Computed values

When a (100) film of Rh3Sn4 (about 12 Å thick) is calculated with DFT (PBEsol), the work function is 4.31 eV. We ran OFR2 on a neutral V_Bi center in strontium bismuth fluoride Sr₂BiF₂ (#139) (supercell of 25 atoms) and found that its density of states N(E) averaged over approximately EF ± 0.4 eV is 0.215 states/eV per atom.